Calculated properties

DD-r²SCAN predicts that Mg on Si's site in diamond cubic Si in Fd-3m (net spin 1 μB at charge -1 and 0 μB at charge -2) (remark: the carrier changes its orbital on the way; from an extrapolated curve; such barriers missed their lab check, and real ones can be far lower) has a height of the crossing point above the initial-state minimum in the configuration coordinate diagram, hole capture at q = -2 of 1.02 eV.